crystal	symmetry	system	theory	remark	result
baddeleyite-type hafnium oxide	-	arsenic on the oxygen site, threefold O site, charge +5, As relaxed off the site, like an interstitial beside a vacancy, no free-carrier scattering, averaged over directions	r²SCAN + T-matrix and Boltzmann transport	this method missed its lab check on dopants that give free carriers; the defect's scattering is probably a little low; the host's anharmonic force constants fit less well than usual	threshold defect concentration (10% decrease in lattice thermal conductivity κ_lat, 300 K) 1.5e+19 cm⁻³; threshold defect concentration (50% decrease in lattice thermal conductivity κ_lat, 300 K) 2.3e+20 cm⁻³
amorphous In-Ga-O with In:Ga = 2:1	-	In atom (bonded to 5 O; to 6 O without the defect; 2.64 Å from the defect) at an O vacancy (charge 0; the missing O was bonded to 2 In and 1 Ga; nearest metals Ga at 1.6 Å, In at 1.9 Å, In at 2.6 Å, Ga at 3.1 Å and In at 3.6 Å)	DFT-r2SCAN	such values missed their lab check, which had only other elements; a learned potential made the glass	¹¹⁵In C_Q 242 MHz; EFG asymmetry parameter η 0.27
alpha-Al2O3	R-3c	C on Al's site next to C on Al's site, charge +3, spin 1/2, about C1 symmetry, nucleus: O with 3 Al at 1.89 to 1.99 Å, with the most spin	r²SCAN on HSE06 geometries	-	¹⁷O nuclear quadrupole coupling e²Qq/h -10.4 MHz; site spin magnetisation (Voronoi-cell integration) 0.687 electrons
carbon	Fd-3m	substitutional nitrogen impurity adjacent to a substitutional sulfur impurity, in its lowest form at each charge	DFT-HSE06	-	change in charged-state formation energy at EF = VBM, q = +2, hydrostatic ΔV/V = -1.5% 384 meV; change in charged-state formation energy at EF = VBM, q = +2, hydrostatic ΔV/V = +1.5% -376 meV; strain-induced change in formation energy of the defect in charge state +2 with the Fermi level at the valence band maximum, most favourable orientation, (001) biaxial strain of -2% 1168 meV; strain-induced change in formation energy of the defect in charge state +2 with the Fermi level at the valence band maximum, most favourable orientation, (001) biaxial strain of +2% -395 meV; change in defect formation energy at -1% strain under uniaxial stress along [110] for charge state +2, most favorable orientation, Fermi level at the VBM 263 meV; change in defect formation energy at +1% strain under uniaxial stress along [110] for charge state +2, most favorable orientation, Fermi level at the VBM -163 meV
amorphous InGaZnO4 with 6.9 OH per nm²	-	Si atom (in a molecule with no bond to the surface; bonded to 3 H and N) of intact adsorbed SiH3(NiPr2), coverage 0.86 per nm²	r²SCAN+rVV10	one small patch, and a learned potential made the glass; the surface is metastable, as it has a lower form	bond length d(Si-H) 1.48 Å; bond length d(Si-N) 1.76 Å; vertical distance above the highest heavy atom of the adsorbate-free surface 0.9 Å
amorphous In-Ga-O with In:Ga = 3:1	-	O atom (bonded to 3 In; 3.89 Å from the defect) at interstitial H (charge -1; as H on metal; nearest metals In at 1.8 Å, In at 1.9 Å, In at 2.9 Å, In at 3.2 Å and In at 3.3 Å)	HSE06 on r²SCAN geometries	such values missed their lab check; a learned potential made the glass; usually not the lowest form at this charge	¹⁷O NMR quadrupolar coupling parameter C_Q 5.19 MHz
amorphous oxide with a metal composition of In:Ga:Zn = 2:3:1	-	O atom (of those within 4 Å) whose 1s level changes most at an O vacancy holding one H (charge +1)	HSE06 on r²SCAN geometries	such values missed their lab check; a learned potential made the glass; some sites include a lasting rearrangement of the glass	average absolute ¹⁷O quadrupole coupling constant C_Q for 24 sites 4.51 MHz; 24-site minimum of the magnitude of C_Q = eQV_zz/h for O-17 1.73 MHz; maximum magnitude of the ¹⁷O quadrupolar coupling constant C_Q over 24 sites 6.86 MHz; SD (1σ) of abs(C_Q) for ¹⁷O over 24 sites 1.53 MHz; site-averaged magnitude of C_Q for ¹⁷O coordinated to 2 Ga and 1 Zn (3 sites) 5.27 MHz; site-averaged magnitude of C_Q for ¹⁷O coordinated to 2 In and 1 Ga (3 sites) 5.50 MHz
amorphous SiO2 with 4.1 OH groups/nm²	-	V atom (in C3H7O2V; bonded to 2 O, and to 2 O of the surface) of the adsorbed product of the step O-H* + O-VO(OiPr)2* → (O)2VO(OiPr)* + iPrOH (earlier: VO(OiPr)3 binds at O-H and loses OiPr as iPrOH), coverage 0.69 per nm²	r²SCAN ΔSCF on r²SCAN+rVV10 geometries	not checked against measurements; one small patch, and a learned potential made the glass; the surface is metastable, as it has a lower form; the product may have lower forms; less sure for a transition metal in a compound	initial-state part of the V 2p3/2 shift (relative to V bonded to 4 O in gaseous VO(OiPr)3) 1.69 eV